DFT results

Cu substituting for Rh (Cu(Rh)) (next to 7 Mg, 6 Rh and 1 V) in Rh4VMg3 (space group R-3m) (1-in-16 replacement) was studied in r2SCAN+rVV10, where its electronic density of states near the Fermi level (within about 0.4 eV) equals 0.420 states/eV per atom.
The (010) surface of HfH2Se2 (space group C2/m) (11.4 Å film) was studied in mBEEF, where its electron affinity χ equals 4.86 eV.